Calculated properties

Mg<sub>2</sub>Nb<sub>2</sub>VO<sub>8</sub> [C2/c] by r²SCAN+U => modulus of elasticity in shear 67.5 GPa, E 176 GPa, negative ratio of transverse to axial strain 0.31, density 4.72 g/cm3, bulk modulus B 149 GPa, A<sub>U</sub> 0.26